At the LDA level, a Sn(Sb) center (3-fold site) in trigonal YSb4Te7 (space group P-3m1, trigonal) (substitution level 1/12) (remark: doubtful: it includes the strain energy of another functional's geometry) shows a substitution energy of -0.86 eV.
At the HSE level, a S(O) center (site 1 of 4) in monoclinic CaGa4O7 (space group C2/c, monoclinic) (substitution level 1/14) (remark: doubtful: it includes the strain energy of another functional's geometry) shows a substitution energy of 2.95 eV.
According to HSE, a Ga(Mo) center in wolframite-type MgMoO4 (substitution level 1/4) has a substitution energy of 7.56 eV.
According to rMS-RPBEl, a Ru(Rh) center in tetragonal ordered RhGa0.25Al0.75 (space group P4/mmm, tetragonal) (substitution level 1/16) (remark: doubtful: it includes the strain energy of another functional's geometry) has a substitution energy of 0.33 eV.
At the rMS-RPBEl level, Br substituting for Cl in Na3InCl6 (space group R-3) (1 in 18) (remark: doubtful: it includes the strain energy of another functional's geometry) shows a substitution energy of 0.39 eV.
According to SevenNet-0 (machine-learned potential), a Ni(As) center in orthorhombic Sc4AsTe3 (space group Cmmm, orthorhombic) (substitution level 1/4) has a substitution energy of 1.74 eV.
At the PET-OMAD-S (machine-learned potential) level, In substituting for Au (site 1 of 2) in AuCuSn2 (space group P-1) (1 in 6) shows a substitution energy of 0.87 eV.
At the SOGGA level, Ta substituting for Ru in RuAl2 (space group I4/mmm) (1 in 9) (remark: doubtful) shows a substitution energy of 2.93 eV.
According to BEEF-vdW, a Ti(Pt) center in Cu3Au-type PtCu3 (substitution level 1/8) (remark: doubtful: it includes the strain energy of another functional's geometry) has a substitution energy of 0.55 eV.
According to r²SCAN, an O(N) center (site 6 of 6) in monoclinic Sc2In3GaN6 (space group Cm, monoclinic) (substitution level 1/24) has a substitution energy of -2.04 eV.
According to GGA-PBEsol, Ge substituting for In (6-fold site) in In2BiSe4 (space group Imma) (1 in 8) has a substitution energy of 0.45 eV.
According to r2SCAN-L, a Na(Al) center (6-fold site) in trigonal Pt2Al3 (space group P-3m1, trigonal) (substitution level 1/18) (remark: doubtful: it includes the strain energy of another functional's geometry) has a substitution energy of 1.72 eV.